{"formula": "gallium arsenide (GaAs)", "sg": "Pa-3", "case": "at the lattice parameters of InAs", "xc": "PET-OMat-S+D3(BJ) (machine-learned potential)", "longitudinal wave velocity of the polycrystalline aggregate [km s⁻¹]": 3.529, "transverse acoustic velocity v_T in polycrystalline form [km s⁻¹]": 2.474, "elastic-constant Debye temperature T_D [K]": 270.6, "lab value": "unstrained GaAs (F-43m): longitudinal speed of sound = 5.24 km/s, transverse speed of sound = 3.35 km/s (300 K); unstrained GaAs (zincblende, F-43m): Debye temperature = 344 K (300 K)"}
{"formula": "AlGaO3", "sg": "R-3", "case": "under biaxial strain of +1.6% in the (0001) plane", "xc": "PBEsol+D3", "total energy per atom referenced to zero strain [meV atom⁻¹]": 7.193, "direction-averaged in-plane stress σ_ip (positive for tension) [GPa]": 7.681}
{"formula": "AlGa2InO6", "sg": "Cm", "xc": "HSE06@PBE", "calculated band gap [eV]": 4.08}
{"formula": "HgZn2O3", "sg": "C2", "xc": "MACE-MPA-0 (machine-learned potential)", "compression modulus [GPa]": 109}
{"formula": "TaZrCSi", "sg": "R3m", "xc": "SevenNet-0 (machine-learned potential)", "compression modulus [GPa]": 167}
{"formula": "Ge3Hf3N8", "sg": "P-6", "case": "under biaxial strain of -1% in the (0001) plane", "xc": "TPSS", "calculated band gap [eV]": 1.69}
{"formula": "LaScCu2O4", "sg": "C2/m", "case": "on the lattice of LaYCu2O4", "xc": "GGA-PBE", "m_e* [m₀]": 0.75}
{"formula": "Sn3Au7Pd2", "sg": "P3m1", "xc": "GGA-PBEsol", "formation energy [eV/atom]": -0.15}